Cs2KGaAs2 (space group Ibam)
functional: rev-vdW-DF2
ρ: 4.21 g/cm³

vacancy-ordered double perovskite Rb2TiCl6 (space group No. 225)
functional: HSEsol
magnetic moment per atom: 0.00 μB/atom

BaAl2SiO6 (space group No. 1)
functional: DFT-HSE06
calculated band-gap energy: 6.67 eV

NiFeOF3 (space group P-421m)
functional: r²SCAN+U
formation energy from the elements: -2.17 eV/atom

Tl2CO3 (space group No. 155)
functional: DFT-r2SCAN
ρ: 6.08 g/cm³
energy above the lowest-energy combination of other phases: 25 meV/atom
cohesive energy per atom: 4.59 eV/atom
experiment: Tl2CO3 (monoclinic, C2/m): density 7.11 g/cm³ (298 K)

AlCrVO7 (space group No. 2)
functional: DFT-r2SCAN
cell volume per atom: 12.7 A^3/atom

Li3CoO4 (space group No. 31)
functional: r²SCAN+U
formation energy from the elements: -1.51 eV/atom

TiBO3 (space group No. 15)
functional: DFT-PBE
ρ: 4.08 g/cm³
energy above the lowest-energy combination of other phases: 107 meV/atom
cohesive energy per atom: 6.73 eV/atom

V3(BO3)2 (space group No. 58)
functional: DFT-r2SCAN
ρ: 4.16 g/cm³
energy above the lowest-energy combination of other phases: 92 meV/atom
cohesive energy per atom: 6.35 eV/atom

ordered PdBr0.4Cl1.6 (space group No. 2)
functional: DFT-HSE06
calculated lowest direct bandgap: 2.05 eV

Ba2CuTeO6 (space group No. 139)
functional: r²SCAN+rVV10
ρ: 6.95 g/cm³
energy above the lowest-energy combination of other phases: -27 meV/atom
cohesive energy per atom: 4.90 eV/atom

η2-CuAl (space group C2/m)
functional: DFT-r2SCAN
formation energy from the elements: -0.24 eV/atom
experiment: formation enthalpy -9.8 kcal/mol, or -0.212 eV/atom (298 K)

ordered Cs0.2Li0.8Cl (space group No. 63)
functional: DFT-PBE
magnetic moment per atom: 0.00 μB/atom

KBaBiHfO6 (space group No. 216)
functional: DFT-r2SCAN
ρ: 7.57 g/cm³
energy above the lowest-energy combination of other phases: -1 meV/atom
cohesive energy per atom: 5.33 eV/atom

La2SeS2 (space group No. 62)
functional: DD-r²SCANH with spin-orbit coupling
calculated band-gap energy: 1.94 eV

Ni3O5 (space group C2/c)
functional: DFT-PBE
magnetic moment per atom: 0.00 μB/atom

LuPd2Al (space group No. 194)
functional: DFT-r2SCAN
cell volume per atom: 18.0 A^3/atom

Mg2CdAsAt3 (space group No. 25)
functional: r²SCAN+rVV10
magnetic moment per atom: 0.00 μB/atom

SrBCCl (space group Cmce)
functional: DFT-r2SCAN
magnetic moment per atom: 0.00 μB/atom

Mn4AsCl5 (space group P-1)
functional: r²SCAN+U+rVV10
formation energy from the elements: -1.22 eV/atom

ordered Hf0.5Ti0.5O (space group No. 174)
functional: DFT-r2SCAN
ρ: 9.34 g/cm³
energy above the lowest-energy combination of other phases: 135 meV/atom
cohesive energy per atom: 6.95 eV/atom
DOS at the Fermi level: 0.03 per eV per atom

HfIr2Sn2Sb (space group No. 160), (0001) surface
functional: DFT-r2SCAN
surface energy per unit area: 0.61 J m⁻²

LuCd2NbO6 (space group No. 148)
functional: DFT-HSE06
formation energy from the elements: -2.33 eV/atom

KVO2 (space group No. 122)
functional: DFT-r2SCAN
formation energy from the elements: -2.24 eV/atom